Computed values

crystal  space group  functional  remark  formation energy [eV/atom]
AgAlCl4 (silver tetrachloroaluminate)  I-4, No. 82  MS2  doubtful: it includes the strain energy of another functional's geometry  -1.26
MgH4O2Br2  C2/m, No. 12  DFT-PBEsol  -  -1.33
W6AlGa2C3  Cm, No. 8  SevenNet-0 (machine-learned potential)  -  -0.07
WMoGa  I4mm  PET-OMat-S (machine-learned potential)  -  0.03